binary-encounter-Bethe (BEB) theory on Hartree-Fock orbitals with an ωB97M-V threshold gives gaseous ZrCl3(hfac) (name: trichloro(hexafluoroacetylacetonato)zirconium) (remark: not checked against measurements) an ionization rate constant K$_{iz}$ for Maxwellian electrons at T$_e$ = 2 eV of 2.2e-16 m³/s, an ionization rate constant K$_{iz}$ for Maxwellian electrons at T$_e$ = 3 eV of 2.5e-15 m³/s, an ionization rate constant K$_{iz}$ for Maxwellian electrons at T$_e$ = 5 eV of 2.1e-14 m³/s and an ionization rate constant K$_{iz}$ for Maxwellian electrons at T$_e$ = 10 eV of 1.3e-13 m³/s.
rev-vdW-DF2 gives the reaction CH3N(CH2)CH2CH(CH3)O* → CH3NCH2CH(CH3)O* + CH2* on Al/Cu-terminated θ-CuAl2(101) a carbon-nitrogen distance in the activated complex (bond being broken) of 2.21 angstrom, an abs(ν$_{imag}$) at the TS, rigid slab of 292 cm^-1, a net atomic Bader charges summed over the adsorbate in the transition state of -1.97 e and an E$_{ZPE}$(TS) − E$_{ZPE}$(IS) of -0.14 eV.
LAK on r²SCAN geometries predicts that Si$_3$Ge (P-4m2) doped with antimony to 1.9×10²⁰ cm⁻³ (1.56% of the germanium sites) (ordered alloy, periodic array of neutral dopants, at the undoped r2SCAN lattice, no spin-orbit coupling) (remark: not checked against measurements; the sampled k-points may miss some valleys) has a Fermi energy E$_F$ above the conduction-band minimum (CBM) of 0.209 eV.
PBEsol on HSE06 geometries predicts that a nearest-neighbor Mg$_\text{B}$–Mg$_\text{B}$ pair in h-BN [P6$_3$/mmc, no. 194] (at the measured lattice, charge -1, spin 1/2, about C1 symmetry, nucleus: N with 2 B at 1.40 Å and 1 Mg at 1.94 Å, 2.73 Å from the atom with the most spin) (remark: this charge is never the stable one) has an a$_{iso}$(¹⁴N) of 14.9 MHz, a dipolar hyperfine coupling T of ¹⁴N (A∥ = A$_{iso}$ + 2T) of 4.29 MHz, a ¹⁴N quadrupole coupling constant e²qQ/h of -2.11 MHz and a N↑ − N↓ in the atom's Voronoi cell of 0.081 electrons.
TASK on r²SCAN geometries predicts that crystalline SiGe (F-43m) containing 6.25 Zn_Ge impurities per hundred Ge sites (1.5×10²¹ cm⁻³) (ordered alloy, periodic array of neutral dopants, at the undoped r2SCAN lattice, no spin-orbit coupling) (remark: not checked against measurements) has a change in VBM energy due to doping, with the host atom cores as reference of 0.421 eV, a retained spectral weight at the valence band maximum (VBM) of 86 %, a projection of the VBM state onto Zn of 8.7 %, a CBM shift upon doping, with host-core alignment of 0.179 eV, a CBM spectral weight of 97 % and a Zn share of the CB edge of 2.1 %.
r²SCAN+rVV10 gives polar orthorhombic (Pca21) Hf$_{0.5}$Zr$_{0.5}$O$_2$ with Sn on 6.25% of the cation sites ((111) film at +2% biaxial strain, one quasi-random Hf15Zr15Sn2O64 cell, uniform polarization reversal through the tetragonal structure) (remark: this method missed its lab check; real films switch at far lower fields) an intrinsic E$_c$ from the steepest slope of the path (forward) of 10.5 MV/cm and an intrinsic coercive field from the maximum slope of the switching path, backward of 10.9 MV/cm.
HSE06 ΔSCF on r²SCAN+rVV10 geometries gives a C atom (in C10H10Ni; bonded to H, 2 C and Ni; one of 8 alike) of reacted NiCp2 (turned into C11H13Ni (with CH3 from the slab, on Si)) on α-cristobalite SiO$_2$(101) slab terminated by 2.4 Me3SiO and 2.4 OH groups per nm² of surface (coverage 0.61 per nm²) (remark: not checked against measurements; one of several forms of this termination; other products may be lower) a ΔE$_B$(C 1s) relative to C bound to 4 H in CH$_4$(g) of -1.90 eV.
r²SCAN molecular dynamics gives the recoil ejection of Cl from the surface of initially bare cubic TaN(100), then modified (N replaced by 3 Cl: 1.3 per nm²) (kick along the outward normal to the Cl atom, which has 1 Cl-Ta bond to the surface and is outermost, 0.77 nm² cell at 0 K, one trajectory after a recoil of 4.697 eV) (remark: the fragment may still share charge with the slab where its flight was stopped) a height of the Cl atom above its initial position at 10.39 fs of 0.51 angstrom, a height of the Cl atom above its initial position at 23.03 fs of 1.04 angstrom, a height of the Cl atom above its initial position at 38.27 fs of 1.57 angstrom, a height of the Cl atom above its initial position at 55.11 fs of 2.07 angstrom and a height of the Cl atom above its initial position at 71.95 fs of 2.51 angstrom.
r²SCAN ΔSCF on r²SCAN+rVV10 geometries predicts that a C atom (bonded to H, O and 2 C; C-O 1.42 Å, C-C 1.52 Å) of intact adsorbed Hf(OiPr)4 on bare Ru(0001) (coverage 0.63 per nm²) (remark: not checked against measurements) has an initial-state part of the C 1s shift (relative to C bonded to H, O and 2 C in gaseous Hf(OiPr)4, after adding the adsorbate-free surface's work function) of 1.17 eV.
r2SCAN predicts that Pd at the Σ11 (113)[1-10] symmetric tilt grain boundary in fcc Rh (most stable site, one solute atom per 0.84 nm²) has a distance between the palladium solute and its closest rhodium neighbor of 2.71 angstrom, an atoms-in-molecules (AIM) charge of the Pd solute atom of -0.10 e and a Voronoi polyhedral volume of the Pd solute atom of 14.9 Å^3.
r2SCAN predicts that an In atom (bonded to 5 O; 3.77 Å from the defect) at interstitial H (charge -1; as H on metal; nearest metals Ga at 1.6 Å, Ga at 1.6 Å, Ga at 2.5 Å, Ga at 3.1 Å and Ga at 3.3 Å) in amorphous In-Ga-Zn oxide (In:Ga:Zn = 1:4:1) (remark: not checked against measurements; a learned potential made the glass; usually not the lowest form at this charge; includes a lasting rearrangement of the glass; without the cell's charged background, about 0.2 eV higher per unit of positive charge; with the core hole its sign may differ) has a ΔE$_B$(In 1s, initial state) with respect to the pristine-film In average of -0.40 eV and a defect-induced initial-state shift in the In 1s binding energy of the same atom of -0.07 eV.
RPBE//r²SCAN+rVV10 predicts that the reaction OH* + NH3 → NH2* + H2O (surface group's replacement) on hydroxylated wurtzite ZnO(0001) surface with a bridging OH density of 5.6 nm⁻² (1.08 nm² cell) (remark: not checked against measurements; the polar slab has an unscreened field; the product isn't quite the equation's) has an activation barrier relative to the adsorbed state of 0.42 eV, a TS energy vs. separated reactants of -0.29 eV, a reverse barrier height with respect to the products in their adsorbed state of 0.00 eV and an overall barrier height, largest energy difference between any state and a later, higher one, counting desorption of 1.07 eV.
ωB97M-V//ωB97X-D3(BJ) predicts that the protonolysis reaction RhF$_6$(g) + HCOOH(g) → Rh(HCOO)F$_5$(g) + HF(g) (remark: this method missed its lab check on activation energies) has an enthalpy of TS 1 of 3 at 298 K relative to the separated reactants, quartet surface of 68.9 kJ mol⁻¹.
r²SCAN+rVV10 gives the reaction OH* + H2S → SH* + H2O (surface group's replacement) on hydroxylated rutile SnO$_2$ (110) surface with terminal and bridging OH densities of 4.7 and 4.7 nm⁻² respectively (1.29 nm² cell) (remark: sensitive to the slab's thickness) a R(H-O) in the transition-state geometry, new bond of 1.01 angstrom, a R(Sn-S) in the transition-state geometry, new bond of 3.15 angstrom, a TS bond length of the S–H bond that is cleaved of 1.89 angstrom, a TS bond length of the Sn–O bond that is cleaved of 2.46 angstrom and a lower limit of the transition-state imaginary frequency of 142 cm^-1.
r2SCAN gives a vanadium substitutional on aluminum in MgAl$_2$O$_4$ spinel [Fd$\bar{3}$m, no. 227] a local magnetic moment on the V atom in charge state -1, within its PAW sphere of 2.61 Bohr magnetons.
r2SCAN gives an O atom (bonded to 2 In and 1 Ga; 1.76 Å from the defect) at an O vacancy holding two H (charge +2; as one H on metal and a hydroxyl; the missing O was bonded to 3 In and 1 Ga; nearest metals In at 2.0 Å, In at 2.2 Å, Ga at 2.4 Å, In at 2.8 Å and In at 3.8 Å) in amorphous In-Ga mixed oxide with a molar In-to-Ga ratio of 1:1 (remark: such values missed their lab check; a learned potential made the glass) a C_Q (e²qQ/h) of ¹⁷O of 4.82 MHz and an EFG tensor asymmetry of 0.02.